First-principles data

At the r²SCAN level, an O atom (bonded to 1 In and 2 Ga; 3.71 Å from the defect) at interstitial H (charge -1; as a hydroxyl; nearest metals Zn at 2.5 Å, Ga at 2.5 Å, In at 2.6 Å, In at 2.7 Å and Zn at 3.0 Å) in low-density amorphous InGaZnO4 (5.24 g/cm³) (remark: such values missed their lab check; a learned potential made the glass; metals trap two of the electrons, and in HSE06 such forms are almost never as stable as charge +1; includes a lasting rearrangement of the glass) shows a ¹⁷O NMR quadrupolar coupling parameter C_Q of 5.55 MHz and an EFG asymmetry parameter η of 0.28.